HSE gives LaCrRh6 (No. 123) an average DOS within approximately ±0.2 eV of the Fermi level of 0.638 states/eV per atom, a shear modulus (VRH average) of 88.15 GPa, a polycrystalline Young's modulus (Hill) of 229.5 GPa, an elastic stiffness constant C11 of 315.4 GPa, an elastic stiffness constant C12 of 157.4 GPa and an elastic stiffness constant C13 of 135.6 GPa.

GGA-PBEsol predicts that Pt7Al (No. 225) (external pressure of 4 GPa) (remark: doubtful) has an average DOS within approximately ±0.2 eV of the Fermi level of 1.043 states/eV per atom.

GGA-PBEsol gives MgRuCo2C (No. 123) (+3% isotropic strain within the (001) plane) an average DOS within approximately ±0.2 eV of the Fermi level of 0.966 states/eV per atom, a spin polarization P close to the Fermi level of -73.17 %, a maximum atom-resolved spin moment of 0.947 μB, a magnetocrystalline anisotropy energy (positive for an easy axis) of -0.070 meV per atom, a volumetric magnetocrystalline anisotropy K_mc (positive for easy axis, negative for easy plane) of -0.949 MJ/m³ and a m_L (most magnetic element) of 0.023 μB.

r2SCAN+SOC predicts that Ca2MgPt4Ge3 (No. 115) (-3% isotropic strain within the (110) plane) has an average DOS within approximately ±0.2 eV of the Fermi level of 0.422 states/eV per atom.